DFT results

## AlN (P6₃mc), Ca_Al at the (0001) I2 stacking fault, q = -1
HSE06 on r2SCAN geometries results
remark: not checked against measurements
dopant segregation energy at the site closest to the fault plane, taken from the side of the polar fault with the lower dopant energy, negative values meaning segregation is favored: 0.328 eV
dopant segregation energy at the most favorable site near the fault, taken from the side of the polar fault with the lower dopant energy, negative values meaning segregation is favored: 0.194 eV

## rhombohedral MoS₂, Ni atom occupying a Mo lattice site (NiMo)
r2SCAN+rVV10 results
unpaired electron number in the q = +1 state: 1
unpaired electron number in the q = 0 state: 2
local magnetic moment on the Ni atom in charge state +1, within its PAW sphere: 0.08 μ_B
local magnetic moment on the Ni atom in charge state 0, within its PAW sphere: 0.11 μ_B